First-principles data

compound & space group & functional & result \\
\hline
intermetallic NbIr$_7$ & #225 & r2SCAN & colour CIELAB (L*) 86; colour CIELAB (a*) -1; colour CIELAB (b*) 2; colour CIELAB (C*) 2 \\
ScRuAgIn & F-43m & r2SCAN & bulk modulus 130 GPa \\
Rb2CuVSe4 & Fddd & r2SCAN+rVV10 & hole mass (along a) 0.77 m_e; hole mass (along b) 2.9 m_e; hole mass (along c) 21 m_e \\
Cu3Au-type Cu$_3$Pd & - & r2SCAN & interband ε2 (3 eV) 9.9; interband ε2 (5 eV) 5.5 \\
calcium gold tin germanide Ca$_2$Au$_4$SnGe$_3$ & #115 & r2SCAN & theoretical band gap 0.0 eV \\
C$_{14}$H$_{14}$Cl$_2$CuN$_2$ & #2 & r2SCAN+rVV10 & hole mass (at 4° from [1−10]) 1.7 m_e; hole mass (at 9° from the normal to the ab plane) 20 m_e; hole mass (at 14° from [110]) 38 m_e \\
Br$_2$CaClK & #63 & r2SCAN+rVV10 & hole mass (along c) 1.4 m_e; hole mass (along b) 2.3 m_e; hole mass (along a) 3.6 m_e \\
intermetallic U$_2$Co$_2$Al & #127 & r2SCAN & quadrupole coupling size (Al) 5.97 MHz; highest NQR line (Al) 1.79 MHz \\
Sc3Ru3SiP2 & P-62m & r2SCAN & quadrupole coupling size (Ru) 36.3 MHz; highest NQR line (Ru) 10.8 MHz; field gradient Vzz (Si) -1.46 ×10²¹ V/m²; field gradient's asymmetry (Si) 0.00; field gradient Vzz (P) -3.91 ×10²¹ V/m²; field gradient's asymmetry (P) 0.00 \\
intermetallic MgZrAu$_2$ & #123 & r2SCAN & unscreened plasma energy of free electrons 6.33 eV; least unscreened plasma energy over polarisations 5.42 eV; lowest plasmon 11.26 eV; plasmonic quality −ε1/ε2 at 633 nm 0.40; sunlight absorbed by an opaque piece 35 %; daylight through a 10 nm film 34 % \\
barium aluminum ruthenium oxide Ba$_{20}$Al$_5$Ru$_7$O$_{44}$ & #6 & HSE06 & theoretical band gap 0.0 eV \\
yttrium platinum copper silicide YPtCuSi$_2$ & #119 & r2SCAN & absorption of a small sphere in water (400 to 700 nm) 18 μm²/μm³; absorption of a small sphere in water (700 to 1350 nm) 7.1 μm²/μm³ \\
francium beryllium telluride Fr$_2$BeTe$_2$ & #72 & r2SCAN+rVV10 shifted to the HSE06 gap & onset of direct absorption at 1 per μm 3.00 eV; theoretical onset above band gap 0.26 eV; onset of direct absorption at 10 per μm 3.34 eV; direct absorption at 589 nm 0.00 per μm; efficiency of an ideal solar cell 0.5 μm thick by direct absorption 4.3 % \\
intermetallic Cr$_2$MnRu & #99 & r2SCAN & mean Bader basin volume (Cr) 12.2 Å³; mean Bader basin volume (Mn) 11.8 Å³; mean Bader basin volume (Ru) 17.6 Å³ \\
yttrium magnesium scandium selenide YMgSc$_4$Se$_8$ & #160 & r2SCAN+rVV10 & volume 26 Å³/atom \\
Nb4AuB2S & P-6m2 & r2SCAN & colour CIELAB (L*) 72; colour CIELAB (a*) 7; colour CIELAB (b*) -5; colour CIELAB (C*) 8 \\